formula, system, theory, remark, mean F-Si ICOHP (added F bonded to 1 Si) [eV], mean F-Si bond order ICOBI (added F bonded to 1 Si)
"β-Si3N4(10-10) with 4.5 NH2 and 4.5 NH per nm², after replacing 4.5 NH2 per nm² by F", 1.32 nm² cell, r2SCAN+rVV10, from a provisional projection, -8.79, 0.65